## MnFe2Pt2Ni5 (P4/mmm, No. 123)
LDA results
density of states within about 0.4 eV of the Fermi level: 1.431 states/eV per atom
spin polarisation near the Fermi level: -11.85 %
largest spin moment on one atom: 2.568 μB